Calculated properties

| Formula | Method | Remark | Result |
|---|---|---|---|
| asymmetric 48.9° grain boundary (1 -4 0)/(-10 -2 7) (Σ51) in fcc Al | DFT (r2SCAN) | - | distance from the center of the largest interstitial hole to the nearest nucleus 2.22 Å |
| Σ = 19 (532) symmetrical tilt boundary about the [-111] axis in b.c.c. Ta | DFT (r2SCAN) | may depend on the cell's size | maximum interstitial hole radius (hole center to nearest nucleus) 2.00 Å |
| Σ3 (111)/(111)[1-10] symmetric tilt GB of fcc Ir | DFT (r2SCAN) | - | maximum interstitial hole radius (hole center to nearest nucleus) 1.93 Å |
| asymmetric 57° (6 -1 -5 -9)/(-2 5 -3 -11) grain boundary in hcp Ru | DFT (r2SCAN) | - | distance from the center of the largest interstitial hole to the nearest nucleus 2.12 Å |
| Σ53 (6-41)[11-2] symmetric tilt grain boundary in bcc Mo | DFT (r2SCAN) | - | maximum interstitial hole radius (hole center to nearest nucleus) 2.22 Å |
| Σ31 (651)[-111] symmetric tilt grain boundary in CsCl-type NiAl | DFT (r2SCAN) | a lower structure may exist; may depend on the cell's size | maximum interstitial hole radius (hole center to nearest nucleus) 1.87 Å |
| (21-34) twin boundary in hcp osmium | DFT (r2SCAN) | - | maximum interstitial hole radius (hole center to nearest nucleus) 2.17 Å |
| Σ29 (730)[001] symmetric tilt grain boundary in bcc Fe | DFT (r2SCAN) | r2SCAN probably overstates its magnetism | maximum interstitial hole radius (hole center to nearest nucleus) 2.01 Å |